First-principles data

| compound | space group | system | method | near-Fermi-level density of states (DOS, window half-width ≈ 0.4 eV) [states/eV per atom] | electron spin polarization in an energy window around EF [%] | net spin magnetic moment per cell [μ_B] | largest on-site spin moment [μ_B] |
|---|---|---|---|---|---|---|---|
| tetragonal ThCr4Al8 | I4/mmm | neutral V_Al defect (12-fold site), supercell of 26 atoms | PBEsol | 0.833 | -7.20 | 4.391 | 1.027 |